Simulation summary

compound, symmetry, case, method, remark, result
Pt₃NiSe₈, "R3̄m, #166", "substitutional P impurity at the Se site (PSe) (next to 3 Pt), substitution level 1/32", r2SCAN+D3(BJ), -, density of states within about 0.4 eV of the Fermi level 0.230 states/eV per atom
Y₅Pt₂Ag, "I4/mcm, #140", "neutral Y on the Ag site (YAg), 32 atoms per supercell", r2SCAN+SOC, -, density of states within about 0.4 eV of the Fermi level 0.952 states/eV per atom
TiNb14Al, P4/mmm, "neutral Nb vacancy (site 3 of 5), 32-atom cell", r2SCAN, -, density of states within about 0.4 eV of the Fermi level 1.175 states/eV per atom
Sr₂Au₃Ga, "Pmm2, #25", "substitutional Si impurity at the Ga site (SiGa), substitution level 1/4", HSE06, -, density of states within about 0.4 eV of the Fermi level 0.423 states/eV per atom
TaNb₂ReS₈, "Imm2, #44", -, HSE06+D3(BJ), -, density of states within about 0.4 eV of the Fermi level 0.318 states/eV per atom
Mg₂La₃In₄, "C2/m, #12", "neutral Mg on the In site (MgIn) (3-fold site), 36 atoms per supercell", HSE06, -, density of states within about 0.4 eV of the Fermi level 0.504 states/eV per atom
Lu₃Sc₃Se₄S₄, "P1̄, #2", -, MS1, -, density of states within about 0.4 eV of the Fermi level 0.275 states/eV per atom
Ca₂La₄As₃N₂, "I4/mmm, #139", "neutral vacancy on the N sublattice (VN), 33 atoms per supercell", HSE06, -, density of states within about 0.4 eV of the Fermi level 0.277 states/eV per atom
hexagonal Sb2Te, P-3m1, "Se substituting for Te (3-fold site), 8.33% Se", HSE03, doubtful, density of states within about 0.4 eV of the Fermi level 0.118 states/eV per atom
ordered YTe₀.₅Se₀.₅, "P4mm, #99", -, LDA, -, density of states within about 0.4 eV of the Fermi level 0.535 states/eV per atom
Ti₈C₃N₂, "C2/m, #12", "neutral vacancy on the C sublattice (VC) (site 1 of 2), 26 atoms per supercell", r2SCAN, -, density of states within about 0.4 eV of the Fermi level 0.593 states/eV per atom
Ti2NbZn, I4/mmm, "neutral N interstitial, 36-atom cell", r2SCAN+rVV10+SOC, -, density of states within about 0.4 eV of the Fermi level 0.887 states/eV per atom
Mn₃Cr₃Fe₅Si₅, "R3m, #160", -, TM, "doubtful: the average over energy may be far from the value at the Fermi level itself, and can even change the other way", density of states within about 0.4 eV of the Fermi level 0.599 states/eV per atom
MgCu2V2O8, C2/m, "P substituting for O (next to 2 Cu and 1 V), 1 in 16", PBEsol, not the ground state, density of states within about 0.4 eV of the Fermi level 0.197 states/eV per atom; spin polarisation near the Fermi level -37.89 %; net spin moment of the cell 1 μB; largest spin moment on one atom 0.329 μB
ZrTi2Ni9, C2/m, "Mo substituting for Ti, 1 in 6", r2SCAN, -, density of states within about 0.4 eV of the Fermi level 0.431 states/eV per atom
Sc₅GeTe₅, "P1̄, #2", -, HSE06, -, density of states within about 0.4 eV of the Fermi level 0.244 states/eV per atom
Hf₃Ni₄Si₂, "P31m, #157", "neutral vacancy on the Ni sublattice (VNi) (9-fold site), 27 atoms per supercell", r2SCAN, -, density of states within about 0.4 eV of the Fermi level 0.647 states/eV per atom
Hf₄Ti₂Al₃C₃, "C2/c, #15", "neutral Al on the Ti site (AlTi), 24 atoms per supercell", TPSS, -, density of states within about 0.4 eV of the Fermi level 0.396 states/eV per atom
Nb₅C₂, "P1̄, #2", "neutral vacancy on the Nb sublattice (VNb) (site 1 of 3), 28 atoms per supercell", PBEsol, -, density of states within about 0.4 eV of the Fermi level 0.697 states/eV per atom
CoAl₂, "P4/mmm, #123", "neutral Al on the Co site (AlCo), 24 atoms per supercell", PBEsol, -, density of states within about 0.4 eV of the Fermi level 0.493 states/eV per atom
G-phase Ti₆Ni₇Al₁₆, -, -, r2SCAN+rVV10, -, density of states within about 0.4 eV of the Fermi level 0.383 states/eV per atom
Au₃Ag₂In₃, "P6₃/mcm, #193", -, HSE06, -, density of states within about 0.4 eV of the Fermi level 0.236 states/eV per atom
TiWNiCu, "P4mm, #99", -, vdW-DF-cx, "doubtful: the average over energy may be far from the value at the Fermi level itself, and can even change the other way", density of states within about 0.4 eV of the Fermi level 0.919 states/eV per atom
Ir₄Pb₃Ge, "Pmm2, #25", -, r2SCAN-L, -, density of states within about 0.4 eV of the Fermi level 0.409 states/eV per atom